Se3SiTe3Y8 (space group R-3m), neutral Se antisite on the Te site (Se_{Te}), 30-atom host supercell by rev-vdW-DF2 -> electronic density of states near the Fermi level (within about 0.4 eV) 0.472 states/eV per atom
Ba2Bi2Zn (space group C2/c), S replacing Bi (S_{Bi}), on 1 of 12 sublattice sites by r2SCAN -> a-axis lattice constant 10.26 Å, lattice constant b 14.35 Å, c lattice constant 7.137 Å, ΔV/V (per-atom volumes) -1.876 %
LiTl2TiCl6 (space group P-3m1), (10-10) surface, 11.9 Å film by MS-PBEl (remark: doubtful: it includes the strain energy of another functional's geometry) -> surface formation energy 0.0 J/m²
As2CuHf6 (space group P31m), neutral vacancy on the Hf sublattice (V_{Hf}) (11-fold site), 27-atom host supercell by r2SCAN+rVV10 -> electronic density of states near the Fermi level (within about 0.4 eV) 0.720 states/eV per atom
Tl2GeF6 (space group P-3m1), (11-20) surface, 8.7 Å film by r2SCAN -> CBM depth below vacuum 2.8 eV
AuLiS2(100) slab (space group C2/m), film thickness 13.4 Å by LDA -> calculated minimum direct band gap 0.963 eV
CIn5P4 (space group I4/m) by LDA -> calculated VBM–CBM gap 0.0 eV
HfPt2S3Se3 (space group Cm), two-dimensional (2D) nanosheet, 1 layer thick by MACE-MPA-0+D3(BJ) (machine-learned potential) -> cleaving energy 0.6 J/m²
Y7Ga3N2 (space group P2/m), In substituting for Ga (12-fold site), 1 in 6 by r2SCAN -> a-axis lattice constant 4.781 Å, lattice constant b 4.633 Å, c lattice constant 12.20 Å, average bond length at the dopant site (12 nearest neighbors) 3.375 Å, ΔV/V (per-atom volumes) 0.988 %
Mg2Pt3Si (space group R-3m), Pb replacing Mg (Pb_{Mg}), on 1 of 8 sublattice sites by LAK -> electronic density of states near the Fermi level (within about 0.4 eV) 0.306 states/eV per atom
CoIn5La (space group P4/mmm), Fe replacing Co (Fe_{Co}), on 1 of 4 sublattice sites by r2SCAN+rVV10 (remark: doubtful) -> electronic density of states near the Fermi level (within about 0.4 eV) 0.485 states/eV per atom, spin polarisation of the electronic states near the Fermi level 0.30 %, total spin moment per cell 1.472 Bohr magnetons, maximum site-projected spin moment 2.651 Bohr magnetons
RhTa2 (space group I4/mcm) by PET-OMAD-S (machine-learned potential) -> average volume per atom 17 Å³ per atom